First-principles data

At the HSE06 on r²SCAN geometries level, Au on Si's site at the 30° Shockley partial in Si [Fd-3m] (Burgers vector 1/6⟨112⟩, line along ⟨110⟩, glide plane (111), core structure: glide set, with its core atoms paired along the line, one defect per 15.4 Å of line) (remark: the same calculation in r2SCAN missed its lab check) shows a binding energy to the dislocation in charge state 0 (positive = attractive) of 1.38 eV and a binding energy to the dislocation in charge state -1 (positive = attractive) of 1.61 eV.